First-principles data

Na4TlY3O8 (R-3m) by r2SCAN shifted to the HSE06 gap → ordinary index n$_o$ at 589 nm (E ⊥ c) 2.00, n$_c$(589 nm) 1.88
LaAuBi (C2/m) by r2SCAN+rVV10 → per-atom electron population of the occupied Bi(6s) states 1.7, band center ε_6s − E$_F$ of occupied Bi states -11.29 eV, per-atom electron population of the occupied Bi(6p) states 3.6, band center ε_6p − E$_F$ of occupied Bi states -2.78 eV
Y$_5$Al$_2$Bi (I4/mcm) by r²SCAN → R(450 nm) 36 %, R(550 nm) 45 %, R(633 nm) 50 %, R(650 nm) 51 %
NaPdF$_4$ (P2$_1$/c) by HSE → calculated band gap 2.6 eV